First-principles data

crystal  symmetry  case  theory  remark  isotropic hyperfine coupling constant of ¹⁷⁷Hf [MHz]  axial part (A∥ − A_iso)/2 of the ¹⁷⁷Hf hyperfine tensor [MHz]
monoclinic HfO2  P21/c  Ta on Hf's site, charge 0, spin 1/2, about C1 symmetry, nucleus: Hf with 7 O at 2.05 to 2.25 Å, 3.44 Å from the atom with the most spin  DD-PBE0 on HSE06 geometries  hardly checked against measurements for such a metal; the isotropic part lacks core polarization  9.76  0.31